formula  space group  case  theory  density of states within about 0.4 eV of the Fermi level [states/eV per atom]
hexagonal La2Pt3Sn  P6_3/mmc  neutral antisite Pt on the Sn sublattice, 36-atom cell  HSE06  0.546
ZrS  P4/nmm  Sc substituting for Zr, 1 in 16  LDA  0.614